Compound & Space group & System & Method & Remark & Isotropic hyperfine parameter a(⁶⁹Ga) [MHz] & Axial hyperfine coupling constant b of ⁶⁹Ga (with A∥ = a + 2b) [MHz] \\
\hline
α-GaN & - & Al dopant on a Ga site complexed with a N interstitial, charge +1, spin 1, about Cs symmetry, nucleus: Ga with 4 N at 1.90 to 1.96 Å, 1.96 Å from the atom with the most spin, mean of 2 alike & r²SCAN on HSE06 geometries & the isotropic part lacks core polarization; in a test radical the isotropic part was over 25% off the all-electron value & 47.7 & 10.9 \\
β-Ga2O3 & C2/m & interstitial O, charge -1, spin 1/2, about Ci symmetry, nucleus: Ga with 4 O at 1.83 to 1.91 Å, 4.58 Å from the atom with the most spin, mean of 2 alike & r²SCAN on HSE06 geometries & this charge is never the stable one; the isotropic part lacks core polarization; in a test radical the isotropic part was over 25% off the all-electron value & -6.30 & 0.47 \\
InGaZnO4 & #10 & Mg dopant on a Zn site complexed with Zn on the Ga site, Ga and Zn ordered in rows, charge 0, spin 1/2, about C1 symmetry, nucleus: Ga with 5 O at 1.88 to 2.00 Å, 1.94 Å from the atom with the most spin & PBEsol on HSE06 geometries & the isotropic part lacks core polarization & -46.0 & 0.28 \\